First-principles data

RPBE gives H diffusion along the coincidence-site-lattice interface between Rh(111) and β-Si₃N₄(0001) (matched at 25:3 surface cells, rotated by 30°, Si3N4 strained by 2% and 2%) (remark: the same calculation in r2SCAN missed its lab check; an idealized interface) an E_segr vs the solute in its ground-state site in bulk Rh (<0 = bound) of -0.76 eV.
r²SCAN on r²SCAN+rVV10 geometries gives intact adsorbed SiMe3(NHSiMe3) on clean p(2×2)-reconstructed Si₀.₅Ge₀.₅(100) surface with asymmetric dimers (coverage 0.82 per nm²) (remark: one random arrangement of the alloy) a vacuum-level shift upon adsorption (vs. the adsorbate-free surface) of -1.39 eV.